{"formula": "alpha-quartz SiO2", "sg": "P3221", "case": "Ga on Si's site next to interstitial Cu, charge -1, spin 1/2, about C1 symmetry, nucleus: O with 1 Si at 1.60 Å, 1 Ga at 1.85 Å and 1 Cu at 1.96 Å, 1.96 Å from the atom with the most spin", "xc": "HSE", "remark": "this charge is never the stable one", "isotropic hyperfine interaction with the oxygen-17 nucleus [MHz]": -42.1, "¹⁷O dipolar hyperfine coupling T (A∥ = a_iso + 2T) [MHz]": -3.76, "∫(ρ↑ − ρ↓) dV over the atom's Voronoi cell [electrons]": 0.025, "site-projected net spin of s character (PAW sphere) [electrons]": 0.005, "local p-channel spin population (PAW-sphere projection) [electrons]": 0.015}
{"formula": "HfO2", "sg": "Pca21", "case": "Mg on Hf's site next to Ti on Hf's site, charge -1, spin 1/2, about C1 symmetry, nucleus: O with 1 Mg at 2.08 Å and 2 Hf at 2.24 to 2.25 Å, with the most spin", "xc": "r2SCAN on HSE06 geometries", "remark": "this charge is never the stable one; the electron may be partly the host's own; in a test radical the isotropic part was over 25% off the all-electron value", "isotropic hyperfine interaction with the oxygen-17 nucleus [MHz]": -93.2, "¹⁷O dipolar hyperfine coupling T (A∥ = a_iso + 2T) [MHz]": -115}
{"formula": "ordered Hf0.5Zr0.5O2", "sg": "Pc", "case": "titanium incorporated on the hafnium sublattice adjacent to yttrium incorporated on the zirconium sublattice, polar orthorhombic phase, Hf and Zr in alternate (001) planes, charge 0, spin 1/2, about C1 symmetry, nucleus: O with 2 Hf at 2.02 to 2.19 Å and 1 Zr at 2.16 Å, 4.96 Å from the atom with the most spin", "xc": "DD-PBE0 on HSE06 geometries", "remark": "a lower, rearranged state exists", "isotropic hyperfine interaction with the oxygen-17 nucleus [MHz]": -4.04, "¹⁷O dipolar hyperfine coupling T (A∥ = a_iso + 2T) [MHz]": -4.22, "¹⁷O quadrupole coupling constant [MHz]": 1.72, "∫(ρ↑ − ρ↓) dV over the atom's Voronoi cell [electrons]": 0.023}
{"formula": "alpha-Al2O3", "case": "carbon incorporated on the aluminum sublattice adjacent to magnesium incorporated on the aluminum sublattice, charge +1, spin 1/2, about C1 symmetry, nucleus: O with 2 Al at 1.82 to 1.91 Å and 1 Mg at 1.96 Å, with the most spin", "xc": "PBEsol on HSE06 geometries", "isotropic hyperfine interaction with the oxygen-17 nucleus [MHz]": -24.8, "¹⁷O dipolar hyperfine coupling T (A∥ = a_iso + 2T) [MHz]": -94.3, "¹⁷O quadrupole coupling constant [MHz]": -9.91, "∫(ρ↑ − ρ↓) dV over the atom's Voronoi cell [electrons]": 0.617}
{"formula": "antiferrodistortive SrTiO3", "case": "tungsten incorporated on the titanium sublattice, charge +1, spin 1/2, about C1 symmetry, nucleus: O with 1 Ti at 1.95 Å, 1 W at 1.97 Å and 2 Sr at 2.74 to 2.76 Å, 1.97 Å from the atom with the most spin", "xc": "PBEsol on HSE06 geometries", "remark": "some of the distortion may be the host's own", "isotropic hyperfine interaction with the oxygen-17 nucleus [MHz]": 2.77, "¹⁷O dipolar hyperfine coupling T (A∥ = a_iso + 2T) [MHz]": -0.65, "¹⁷O quadrupole coupling constant [MHz]": -1.17, "∫(ρ↑ − ρ↓) dV over the atom's Voronoi cell [electrons]": 0.015}
{"formula": "bixbyite In2O3", "case": "magnesium incorporated on the indium sublattice adjacent to magnesium incorporated on the indium sublattice, charge -1, spin 1/2, on the In site with 6 O at a mean 2.18 Å and the In site with 6 O at a mean 2.19 Å, about C1 symmetry, nucleus: O with 1 Mg at 2.10 Å and 3 In at 2.17 to 2.24 Å, 2.62 Å from the atom with the most spin", "xc": "PBEsol on HSE06 geometries", "remark": "this charge is never the stable one", "isotropic hyperfine interaction with the oxygen-17 nucleus [MHz]": -13.0, "¹⁷O dipolar hyperfine coupling T (A∥ = a_iso + 2T) [MHz]": -25.0, "¹⁷O quadrupole coupling constant [MHz]": 1.88, "∫(ρ↑ − ρ↓) dV over the atom's Voronoi cell [electrons]": 0.160}
{"formula": "m-ZrO2", "case": "rhodium incorporated on the zirconium sublattice, charge -2, spin 1/2, about C1 symmetry, nucleus: O with 3 Zr at 2.08 to 2.15 Å, 2.85 Å from the atom with the most spin", "xc": "DD-PBE0 on HSE06 geometries", "remark": "this charge is never the stable one", "isotropic hyperfine interaction with the oxygen-17 nucleus [MHz]": -3.33, "¹⁷O dipolar hyperfine coupling T (A∥ = a_iso + 2T) [MHz]": -1.01, "¹⁷O quadrupole coupling constant [MHz]": 2.05, "∫(ρ↑ − ρ↓) dV over the atom's Voronoi cell [electrons]": 0.005}
{"formula": "anatase TiO2", "sg": "I41/amd", "case": "fluorine incorporated on the oxygen sublattice adjacent to nitrogen incorporated on the oxygen sublattice, charge +1, spin 1/2, about Cs symmetry, nucleus: O with 3 Ti at 1.91 to 2.00 Å, 2.75 Å from the atom with the most spin, mean of 2 alike", "xc": "HSE", "remark": "this charge is never the stable one", "isotropic hyperfine interaction with the oxygen-17 nucleus [MHz]": -11.2, "¹⁷O dipolar hyperfine coupling T (A∥ = a_iso + 2T) [MHz]": -5.87, "¹⁷O quadrupole coupling constant [MHz]": 0.98, "η_EFG": 0.64, "∫(ρ↑ − ρ↓) dV over the atom's Voronoi cell [electrons]": 0.035, "site-projected net spin of s character (PAW sphere) [electrons]": 0.002}
{"formula": "hexagonal La2O3", "case": "germanium incorporated on the lanthanum sublattice adjacent to a lanthanum-site vacancy, charge -1, spin 1/2, about C1 symmetry, nucleus: O with 4 La at 2.37 to 2.48 Å, 2.78 Å from the atom with the most spin", "xc": "PBEsol on HSE06 geometries", "remark": "this charge is never the stable one", "isotropic hyperfine interaction with the oxygen-17 nucleus [MHz]": -6.70, "¹⁷O dipolar hyperfine coupling T (A∥ = a_iso + 2T) [MHz]": -16.2, "¹⁷O quadrupole coupling constant [MHz]": -1.97, "∫(ρ↑ − ρ↓) dV over the atom's Voronoi cell [electrons]": 0.105}
{"formula": "monoclinic Ga2O3", "case": "iron incorporated on the gallium sublattice adjacent to indium incorporated on the gallium sublattice, charge 0, spin 5/2, on the Ga site with 6 O at a mean 2.00 Å and the Ga site with 6 O at a mean 2.00 Å, about C1 symmetry, nucleus: O with 1 Ga at 1.82 Å, 1 Fe at 1.94 Å and 1 In at 2.10 Å, 1.94 Å from the atom with the most spin", "xc": "HSE", "isotropic hyperfine interaction with the oxygen-17 nucleus [MHz]": -14.1, "¹⁷O dipolar hyperfine coupling T (A∥ = a_iso + 2T) [MHz]": -2.33, "¹⁷O quadrupole coupling constant [MHz]": 3.90, "η_EFG": 0.75, "∫(ρ↑ − ρ↓) dV over the atom's Voronoi cell [electrons]": 0.140, "site-projected net spin of s character (PAW sphere) [electrons]": 0.009}
{"formula": "wurtzite ZnO", "case": "sulfur incorporated on the oxygen sublattice adjacent to an oxygen-site vacancy, charge +1, spin 1/2, about Cs symmetry, nucleus: O with 4 Zn at 1.93 to 2.00 Å, 1.93 Å from the atom with the most spin, mean of 2 alike", "xc": "PBEsol on HSE06 geometries", "remark": "this charge is never the stable one", "isotropic hyperfine interaction with the oxygen-17 nucleus [MHz]": -10.7, "¹⁷O dipolar hyperfine coupling T (A∥ = a_iso + 2T) [MHz]": -4.18, "¹⁷O quadrupole coupling constant [MHz]": -1.48, "∫(ρ↑ − ρ↓) dV over the atom's Voronoi cell [electrons]": 0.027}
{"formula": "cubic Y2O3", "sg": "Ia-3", "case": "interstitial H next to interstitial O, charge 0, spin 1/2, about C1 symmetry, nucleus: O with 1 O at 2.23 Å and 4 Y at 2.25 to 2.35 Å, 2.23 Å from the atom with the most spin", "xc": "DD-PBE0 on HSE06 geometries", "remark": "this charge is never the stable one", "isotropic hyperfine interaction with the oxygen-17 nucleus [MHz]": -67.7, "¹⁷O dipolar hyperfine coupling T (A∥ = a_iso + 2T) [MHz]": -52.6, "¹⁷O quadrupole coupling constant [MHz]": -4.98, "∫(ρ↑ − ρ↓) dV over the atom's Voronoi cell [electrons]": 0.323}
{"formula": "ZrSiO4", "sg": "I41/amd", "case": "fluorine incorporated on the oxygen sublattice adjacent to a zirconium-site vacancy, charge 0, spin 1/2, about C1 symmetry, nucleus: O with 1 Si at 1.63 Å and 2 Zr at 2.13 to 2.29 Å, 2.84 Å from the atom with the most spin", "xc": "HSE", "remark": "this charge is never the stable one", "isotropic hyperfine interaction with the oxygen-17 nucleus [MHz]": -4.06, "¹⁷O dipolar hyperfine coupling T (A∥ = a_iso + 2T) [MHz]": -3.90, "∫(ρ↑ − ρ↓) dV over the atom's Voronoi cell [electrons]": 0.020, "site-projected net spin of s character (PAW sphere) [electrons]": 0.001, "local p-channel spin population (PAW-sphere projection) [electrons]": 0.018}
{"formula": "Si2N2O", "sg": "Cmc21", "case": "nickel incorporated on the silicon sublattice, charge -2, spin 1, about C1 symmetry, nucleus: O with 1 Si at 1.57 Å and 1 Ni at 1.88 Å, 1.88 Å from the atom with the most spin", "xc": "r2SCAN on HSE06 geometries", "remark": "in a test radical the isotropic part was over 25% off the all-electron value", "isotropic hyperfine interaction with the oxygen-17 nucleus [MHz]": -16.8, "¹⁷O dipolar hyperfine coupling T (A∥ = a_iso + 2T) [MHz]": -2.67}